PBE gives SbGaPAs (space group Pm) a near-Fermi-level density of states (DOS, window half-width ≈ 0.4 eV) of 0.201 states/eV per atom.